When a (100)-oriented In2Ga2AlAs5 surface (I-4m2) (6.2 Å film) is calculated with r2SCAN, the E_vac − E_CBM is 4.71 eV.
When a (100)-oriented BaMgAuGa2 surface (Imm2) (8.9 Å film) is calculated with r²SCAN+SOC, the density of states within about 0.2 eV of the Fermi energy is 0.688 states/eV per atom.
When a substitutional P impurity at the Mo site in scheelite-type BaMoO4 (I4_1/a) (1 in 4) is calculated with AM05, the total spin moment ms of the cell is 1 μB and the maximum spin magnetic moment on a single atom is 0.226 μB.
We ran r2SCAN on La3YCu4S4Te4 (P1) and found that its CBM effective mass is 0.40 m0.
When a substitutional Ni impurity at the Cu site in Cu2TlAlSe4 (I-42m) (1 in 8) is calculated with SOGGA11 (remark: doubtful: the moment doesn't fit the electron count, so bands are partly filled on this k-mesh), the calculated electronic gap between occupied and empty levels is 0.000 eV.
When the (010) surface of Sc4CN (C2/m) (6.5 Å film) is calculated with r2SCAN, the density of states within about 0.2 eV of the Fermi energy is 0.914 states/eV per atom.
We ran HISS on a (11-20)-oriented Ta4SnC2As surface (P-6m2) (4.9 Å film) and found that its calculated Eg is 0.00 eV.
When a (0001)-oriented film of Mg6Ir2Rh (about 8 Å thick (on the ordered crystal's own axes), with Hg for the outermost Mg) is calculated with r2SCAN, the density of states within about 0.2 eV of the Fermi energy is 0.447 states/eV per atom.